Simulation summary

[DFT (r2SCAN)] Mo₃MnRu₂ (No. 123): magnetization M = 0.49 μB per atom
[r2SCAN+D3(BJ)-ATM] ordered LaSe₀.₂₅S₀.₇₅ (No. 221): density of states within about 0.4 eV of the Fermi energy = 0.504 states/eV per atom, alloy formation enthalpy from the Fm3̄m parent compounds LaS and LaSe = 15.41 meV per atom
[DFT (PBEsol)] Fe2P-type Pd₂Ge, Al_Pd (4-fold site), with 16.7% aluminum: density of states within about 0.4 eV of the Fermi energy = 0.409 states/eV per atom
[DFT (r2SCAN)] Tl₂VF₆ (No. 225): density of states within about 0.4 eV of the Fermi energy = 0.462 states/eV per atom, spin polarization near the Fermi level = 100 %, maximum spin magnetic moment on a single atom = 1.020 μ_B
[hybrid DFT (HSE06)] Zr₄PtAg (No. 123): density of states within about 0.2 eV of the Fermi energy = 0.425 states/eV per atom
[DFT (r2SCAN)] TiRuO₃ (No. 148), neutral v_Ru, 40-atom supercell: total spin magnetic moment of the cell = 2 μ_B, maximum spin magnetic moment on a single atom = 0.298 μ_B
[r2SCAN+D4] ordered Mg₀.₄Zn₀.₆S₀.₈Se₀.₂ (No. 44), neutral v_S (site 4 of 4), 30-atom simulation cell, with respect to the elemental phases (remark: doubtful: it includes the strain energy of another functional's geometry): E_form = 4.40 eV
[hybrid DFT (HSE06)] Nb4AsP3 (Cm), neutral Nb vacancy (site 1 of 8), 32-atom cell: density of states within about 0.4 eV of the Fermi energy = 0.326 states/eV per atom
[HSE12] Tl₂MnSnCl₆ (112̄0) (No. 148), 3.7 Å slab (remark: not the ground state): magnetization M = 0.50 μB per atom
[MACE-MPA-0 (machine-learned potential)] NaSrTa₂O₆ (No. 65), neutral v_Ta, 30-atom simulation cell, with respect to the elemental phases: E_form = 7.42 eV
[hybrid DFT (HSE06)] orthorhombic LaGaO3 (Pnma), C substituting for O (site 1 of 2), 1 in 24 (remark: doubtful: two programs disagree under PBEsol): maximum spin magnetic moment on a single atom = 1.089 μ_B
[vdW-DF2] AsSe2 (C2/m), sheet, 3 layers: calculated lowest direct bandgap = 1.042 eV
[hybrid DFT (HSE06)] In3GaTe4 (Cmmm), neutral In vacancy (site 1 of 2), 32-atom cell: density of states within about 0.4 eV of the Fermi energy = 0.329 states/eV per atom
[hybrid DFT (HSE06)] Ru₂IrO₆, slab cut parallel to the (0001) plane, ~8 Å thick ({111} of the parent cubic lattice), outermost O replaced by S: calculated E_gap = 0.00 eV
[DFT (r2SCAN)] BeHgGeSe₄ (No. 82), Ga_Ge, 1 out of 5: lattice constant a = 5.703 angstrom, lattice constant c = 10.45 angstrom, average distance from the dopant site to its 4 nearest neighbors = 2.412 angstrom, change in cell volume per atom = -0.091 %
[DFT (PBEsol)] BaMnRhP₂ (No. 119), Fe_Mn, 1 out of 5: density of states within about 0.4 eV of the Fermi energy = 0.527 states/eV per atom
[PET-OMat-S (machine-learned potential)] CaNi₂Pd₂Ga₆ (No. 38): volume per atom = 16.3 Å3/atom
[DFT (r2SCAN)] Hg4S3Se (P3m1), neutral S-on-Se antisite (site 2 of 2), 48-atom cell, from the pure elements (remark: doubtful: it includes the strain energy of another functional's geometry): E_form = -0.04 eV
[DFT (r2SCAN)] Sr₂CaAg₂ (No. 127): density of states within about 0.4 eV of the Fermi energy = 0.642 states/eV per atom
[DFT (r2SCAN)] Pd₅Cu₂Sb (No. 69), Ni_Cu, 1 out of 8: lattice constant a = 9.207 angstrom, lattice parameter b = 9.199 angstrom, lattice constant c = 11.41 angstrom, average distance from the dopant site to its 9 nearest neighbors = 2.554 angstrom, change in cell volume per atom = 0.115 %
[SG4] Zn₃Ga₅ (No. 166), neutral v_Zn, supercell of 32 atoms, under gallium-rich conditions (remark: doubtful: it includes the strain energy of another functional's geometry): E_form = 0.49 eV
[DFT (r2SCAN)] Fe₃Al₂B₂ (110) (No. 65), 5.7 Å slab (remark: doubtful: it includes the strain energy of another functional's geometry): surface formation energy = 2.76 J/m2
[PET-OMat-S (machine-learned potential)] Cd₃Zn₃Te₄Se₂ (No. 8): volume per atom = 30.7 Å3/atom
[DFT (r2SCAN)] LaCuIn₂ (001) (No. 63), 10.9 Å slab: workfunction = 4.07 eV
[r2SCAN+SOC] Rb2KAs (P63/mmc) (remark: doubtful: it includes the strain energy of another functional's geometry): ΔEf = -0.44 eV atom⁻¹
[hybrid DFT (HSE06)] AgAu₃Al₄S₂Te₆ (No. 1): calculated E_gap = 2.02 eV
[DFT (r2SCAN)] Pb₄Zn₃SnSe₄Te₄ (No. 12) (remark: doubtful: the cell and its end members may not have kept one structure): alloy formation enthalpy from the P2/m parent compounds PbSnSeTe and PbZnSeTe = 19.41 meV per atom
[DFT (r2SCAN)] K2LiAs (Cmcm), neutral As vacancy, 32-atom cell: calculated maximum gap around the Fermi energy = 0.726 eV, calculated E_LUMO − E_HOMO = 0.000 eV
[MS-B86bl] Cd3Zn2Se2Te3 (Imm2), (100) surface, 8.7 Å film (remark: doubtful: it includes the strain energy of another functional's geometry): surface formation energy = 0.14 J/m2
[GAM] Sb₂AsS₂, neutral S_Sb (3-fold site) in a sheet, 30-atom simulation cell, with respect to the elemental phases (remark: doubtful: it includes the strain energy of another functional's geometry): E_form = 0.36 eV
[DFT (r2SCAN)] SnGeSi2O8 (Pm): ΔEf = -2.29 eV atom⁻¹
[PET-OMAD-S (machine-learned potential)] Pb₃SSe₂ (No. 11): frequency of the lowest Γ-point optical mode (negative values denote imaginary frequencies) = 29.91 cm^-1